Simulation summary

Crystal & Case & Theory & Remark & Result \\
\hline
(0001) surface of β-Si$_3$N$_4$ covered with NH$_2$ (6.0 nm⁻²) and NH (6.0 nm⁻²) & reaction N-H* + AlHMe2 → N-AlMe2* + H2 (first ligand exchange), slab area 1.50 nm² per cell & r2SCAN+rVV10 & - & length of the new Al-N bond in the product 1.78 Å \\
O vacancy near the interface of a HfO$_2$ and SiO$_2$ bilayer on Si(001), HfO$_2$ outermost & d = 3.6 Å on the amorphous HfO$_2$ side of interface 3 (second SiO$_2$/HfO$_2$ interface), coordinated by 3 Hf & HISS & one site in one model; shallow levels aren't counted; a lower structure may be missing & stable charge with the Fermi level at the VBM of Si 2 e; stable charge with the Fermi level at the CBM of Si 0.00 e \\
amorphous In-Zn oxide (In:Zn = 1:2) & Zn atom (bonded to 5 O at 2.09 to 2.27 Å), defect-free, quenched sample 5 & LAK on r2SCAN geometries & such values missed their lab check; a learned potential made the glass & quadrupole coupling C_Q of ⁶⁷Zn 19.5 MHz \\
fluorinated α-Al2O3(0001), with 15.3 F per nm² & ligand transfer F* + TiCl4 → Cl* + TiFCl3, which hands Cl to a top Al atom (originally bonded to 3 O and 3 F; already with 1 Cl in place of as many F), 1.37 nm² cell & transition-state theory on rev-vdW-DF2//r2SCAN+rVV10 & r2SCAN+rVV10 missed its lab check on barriers; a higher saddle may lie on the way; a surface atom is also pulled from its site; the products lie above the transition state & log10 of the rate of crossing the barrier in s⁻¹ (from the gas at 1 Torr, per free site, 150 °C) -16.2; log10 of the rate of crossing the barrier in s⁻¹ (from the gas at 1 Torr, per free site, 250 °C) -12.6; log10 of the rate of crossing the barrier in s⁻¹ (from the gas at 1 Torr, per free site, 350 °C) -10.1; log10 of the rate constant of crossing the barrier in s⁻¹ (from the adsorbed state, 150 °C) -8.2; log10 of the rate constant of crossing the barrier in s⁻¹ (from the adsorbed state, 250 °C) -4.0; log10 of the rate constant of crossing the barrier in s⁻¹ (from the adsorbed state, 350 °C) -1.2 \\